When Mg2Sn2As3P in C2 is calculated with r2SCAN, without spin-orbit coupling, over all directions, the effective mass of electrons is 0.12 m_0.